Calculated properties

DFT-PBEsol run on Mg2Pb3Se5 in R-3m finished: volume = 25 A^3/atom